When positive charge carriers (holes) in Al1 Mn1 Si1 [Pnma, no. 62] is calculated with HSE06 with spin–orbit coupling, the Seebeck coefficient at 300 K (doping 1e+18 per cm³) is 612 μV/K, the Seebeck coefficient at 300 K (doping 1e+19 per cm³) is 415 μV/K, the Seebeck coefficient at 300 K (doping 1e+20 per cm³) is 225 μV/K and the Seebeck coefficient at 300 K (doping 1e+21 per cm³) is 79 μV/K.
When holes in W3MoS8 [P-6m2] is calculated with r2SCAN with spin–orbit coupling (remark: The undoped crystal's own electrons and holes change the coefficient by 10 μV/K or more up to 10¹⁸ per cm³ at 900 K, and the second set's often at heavier doping and lower temperature too. Those values hang on the gap, and on giving electrons and holes the same relaxation time. r2SCAN usually makes a gap too narrow. HSE06 gives these bands a gap of 1.29 eV), the Seebeck coefficient at 300 K (doping 1e+19 per cm³) is 247 μV/K and the Seebeck coefficient at 300 K (doping 1e+21 per cm³) is 40 μV/K.
When n-type carriers in B4 La5 N9 [Pbcm, no. 57] is calculated with HSE06, the Seebeck coefficient at 300 K (doping 1e+18 per cm³) is -554 μV/K, the Seebeck coefficient at 300 K (doping 1e+19 per cm³) is -357 μV/K, the Seebeck coefficient at 300 K (doping 1e+20 per cm³) is -174 μV/K and the Seebeck coefficient at 300 K (doping 1e+21 per cm³) is -48 μV/K.
We ran HSE06 with spin–orbit coupling on holes in alpha-PbO2-type SnO2 [Pbcn] and found that its Seebeck coefficient at 300 K (doping 1e+18 per cm³) is 822 μV/K, its Seebeck coefficient at 300 K (doping 1e+19 per cm³) is 624 μV/K, its Seebeck coefficient at 300 K (doping 1e+20 per cm³) is 427 μV/K and its Seebeck coefficient at 300 K (doping 1e+21 per cm³) is 244 μV/K.
When positive charge carriers (holes) in Ni1 O3 Sr1 [P6_3mc, no. 186] is calculated with HSE06 with spin–orbit coupling, the Seebeck coefficient at 300 K (doping 1e+18 per cm³) is 626 μV/K, the Seebeck coefficient at 300 K (doping 1e+19 per cm³) is 429 μV/K, the Seebeck coefficient at 300 K (doping 1e+20 per cm³) is 243 μV/K and the Seebeck coefficient at 300 K (doping 1e+21 per cm³) is 138 μV/K.
We ran HSE06 with spin–orbit coupling on positive charge carriers (holes) in Al2 B2 Ba1 O7 [R32, no. 155] (remark: The holes are so heavy that they may hop rather than move in bands, which the calculation assumes) and found that its Seebeck coefficient at 300 K (doping 1e+18 per cm³) is 798 μV/K, its Seebeck coefficient at 300 K (doping 1e+19 per cm³) is 600 μV/K, its Seebeck coefficient at 300 K (doping 1e+20 per cm³) is 401 μV/K and its Seebeck coefficient at 300 K (doping 1e+21 per cm³) is 200 μV/K.
We ran HSE06 with spin–orbit coupling on positive charge carriers (holes) in B2 C2 Sr1 [I4/mcm, no. 140] and found that its Seebeck coefficient at 300 K (doping 1e+18 per cm³) is 552 μV/K, its Seebeck coefficient at 300 K (doping 1e+19 per cm³) is 356 μV/K, its Seebeck coefficient at 300 K (doping 1e+20 per cm³) is 173 μV/K and its Seebeck coefficient at 300 K (doping 1e+21 per cm³) is 60 μV/K.
When positive charge carriers (holes) in 51R-SiC is calculated with HSE06 with spin–orbit coupling, the Seebeck coefficient at 300 K (doping 1e+18 per cm³) is 600 μV/K, the Seebeck coefficient at 300 K (doping 1e+19 per cm³) is 402 μV/K, the Seebeck coefficient at 300 K (doping 1e+20 per cm³) is 208 μV/K and the Seebeck coefficient at 300 K (doping 1e+21 per cm³) is 69 μV/K.
When positive charge carriers (holes) in Li2 O4 Si1 Sr1 [P3_121, no. 152] is calculated with HSE06 with spin–orbit coupling (remark: The holes are so heavy that they may hop rather than move in bands, which the calculation assumes), the Seebeck coefficient at 300 K (doping 1e+18 per cm³) is 732 μV/K, the Seebeck coefficient at 300 K (doping 1e+19 per cm³) is 533 μV/K, the Seebeck coefficient at 300 K (doping 1e+20 per cm³) is 336 μV/K and the Seebeck coefficient at 300 K (doping 1e+21 per cm³) is 146 μV/K.
We ran HSE06 with spin–orbit coupling on positive charge carriers (holes) in Bi2 O6 Sr1 [P-31m, no. 162] (remark: The holes are so heavy that they may hop rather than move in bands, which the calculation assumes) and found that its Seebeck coefficient at 300 K (doping 1e+18 per cm³) is 829 μV/K, its Seebeck coefficient at 300 K (doping 1e+19 per cm³) is 631 μV/K, its Seebeck coefficient at 300 K (doping 1e+20 per cm³) is 433 μV/K and its Seebeck coefficient at 300 K (doping 1e+21 per cm³) is 237 μV/K.
When electrons in half-Heusler TiPtSn [F-43m] is calculated with HSE06 with spin–orbit coupling, the Seebeck coefficient at 300 K (doping 1e+18 per cm³) is -629 μV/K, the Seebeck coefficient at 300 K (doping 1e+19 per cm³) is -431 μV/K, the Seebeck coefficient at 300 K (doping 1e+20 per cm³) is -237 μV/K and the Seebeck coefficient at 300 K (doping 1e+21 per cm³) is -84 μV/K.
When n-type carriers in Cu3 S3 Te1 V1 [R3m, no. 160] is calculated with HSE06 with spin–orbit coupling, the Seebeck coefficient at 300 K (doping 1e+18 per cm³) is -699 μV/K, the Seebeck coefficient at 300 K (doping 1e+19 per cm³) is -501 μV/K, the Seebeck coefficient at 300 K (doping 1e+20 per cm³) is -307 μV/K and the Seebeck coefficient at 300 K (doping 1e+21 per cm³) is -135 μV/K.